r2SCAN+rVV10 with HSE06 band edges gives a vacant S site (VS) in W2Se3S [P-6m2] (at the allowed chemical potentials that minimize its formation energy) a formation energy with Fermi level at valence band top (charge 0) of 2.39 eV, a formation energy with Fermi level at valence band top (charge -1) of 3.20 eV and a formation energy with Fermi level at valence band top (charge -2) of 4.52 eV.